At the DFT-PBEsol level, a (11-20)-oriented surface of SnGeSeTe (R3m) (4.2 Å thin film) shows an ionization potential (IP) of 4.7 eV.